DFT results

* bare MgO(100), recoil ejection of Mg from the surface, kick 25° from the outward normal at a random open azimuth to the Mg atom, which has 5 Mg-O bonds to the surface and lies 0.04 Å below the highest atom, 1.41 nm² cell at 0 K, one trajectory after a recoil of 16.2 eV: r2SCAN molecular dynamics out-of-plane kinetic energy of the magnesium atom at 5.62 fs 12.34 eV, out-of-plane kinetic energy of the magnesium atom at 10.74 fs 10.69 eV, out-of-plane kinetic energy of the magnesium atom at 16.34 fs 8.54 eV, out-of-plane kinetic energy of the magnesium atom at 22.65 fs 6.36 eV, out-of-plane kinetic energy of the magnesium atom at 29.8 fs 4.69 eV, out-of-plane kinetic energy of the magnesium atom at 39.22 fs 3.30 eV